θ-Al2O3 (space group C2/m), N on O's site next to Si on Al's site, charge +1, spin 1/2, on the Al site with 4 O at a mean 1.77 Å and the O site with 3 Al at a mean 1.79 Å, about C1 symmetry, nucleus: O with 3 Al at 1.76 to 1.88 Å, 2.73 Å from the atom with the most spin by r2SCAN on HSE06 geometries => electric quadrupole interaction constant eQV_zz/h of O-17 2.74 MHz, net spin within the atom's Voronoi cell 0.017 electrons
anatase TiO2 (space group I41/amd), Cr on Ti's site, charge 0, spin 1, about C2v symmetry, nucleus: O with 1 Cr at 1.89 Å and 2 Ti at 1.95 to 1.99 Å, 1.89 Å from the atom with the most spin, mean of 2 alike by r2SCAN on HSE06 geometries => electric quadrupole interaction constant eQV_zz/h of O-17 -3.11 MHz, net spin within the atom's Voronoi cell -0.005 electrons
monoclinic HfO2 (space group P21/c), Si on Hf's site next to Ti on Hf's site, charge +1, spin 1/2, about C1 symmetry, nucleus: O with 3 Hf at 2.04 to 2.14 Å, 4.8 Å from the atom with the most spin by r2SCAN on HSE06 geometries (remark: a lower, rearranged state exists) => electric quadrupole interaction constant eQV_zz/h of O-17 0.40 MHz, net spin within the atom's Voronoi cell 0.033 electrons
β-Ga2O3, Ca replacing Ga, charge 0, spin 1/2, on the Ga site with 6 O at a mean 2.00 Å, about C1 symmetry, nucleus: O with 3 Ga at 1.86 to 1.95 Å, 2.77 Å from the atom with the most spin by r2SCAN on HSE06 geometries => electric quadrupole interaction constant eQV_zz/h of O-17 6.21 MHz, net spin within the atom's Voronoi cell 0.054 electrons
MgO (space group Fm-3m), Ti on Mg's site next to a vacancy of Mg, charge -1, spin 1/2, about Cs symmetry, nucleus: O with 6 Mg at 2.08 to 2.14 Å, 4.69 Å from the atom with the most spin, mean of 2 alike by r2SCAN on HSE06 geometries => electric quadrupole interaction constant eQV_zz/h of O-17 0.29 MHz, net spin within the atom's Voronoi cell 0.001 electrons